Calculated properties

* HfNbN$_{2}$ in C2/m, C2/m atomic arrangement: PET-OMAD-S (machine-learned potential) average volume per atom 11.0 Å³ per atom
* thortveitite (Sc2Si2O7) in C2/m, +3% biaxial strain in the (001) plane: PET-MAD-S 1.6 (machine-learned potential) elastic strain energy 14.74 meV/atom, average in-plane stress (σ$_{xx}$ + σ$_{yy}$)/2 (tensile > 0) 6.689 GPa